DFT results

## SnSiGe2 [R3m], (11-20) slab, film thickness: 8.3 Å, termination: H
DFT-PBE results
calculated Eg: 0.95 eV

## GeBiSbTe4 [R3m], two-dimensional crystal, number of layers: 1
rev-vdW-DF2 results
remark: doubtful
electron affinity (EA): 5.02 eV

## SnGeSi2O8 [P1]
PBE+D3(BJ) results
formation enthalpy: -2.13 eV per atom

## Fe2C [Pnnm], (001) surface, 5.6 Å film
DFT-PBEsol results
mean nearest-neighbor separation: 1.865 angstrom
distance between the top and bottom atomic planes of the slab: 4.284 angstrom
separation of the closest pair of atoms: 1.832 angstrom